DFT results

- ordered Hg0.25Zn0.75S0.5Se0.5 in Amm2: PET-OMAD-S (machine-learned potential) K_0 64 GPa
- Ca2MgY in P4mm: PET-OMAD-S (machine-learned potential) K_0 25 GPa
- BaO in P63/mmc: GGA-PBEsol K_0 63 GPa [lab value: BaO (Fm-3m): bulk modulus = 72 GPa (adiabatic)]
- BaZn2Al in R-3m: PET-MAD-S 1.6 (machine-learned potential) K_0 44 GPa
- MgY2ScC in P4/mmm: GGA-PBEsol K_0 75 GPa
- ordered Mg0.5Hg0.5Te in C2/m: PET-MAD-S 1.6 (machine-learned potential) K_0 19 GPa
- Ga7P3Bi2Sb2 in R3m: GGA-PBEsol K_0 57 GPa
- BaHfBi2 in R-3m: GGA-PBEsol K_0 49 GPa